First-principles data

half-Heusler HfCoSb [F-43m] / r2SCAN+rVV10 / crystal density: 11.00 g/cc / energy relative to the most stable decomposition products: -251 meV/atom / cohesive energy: 5.53 eV/atom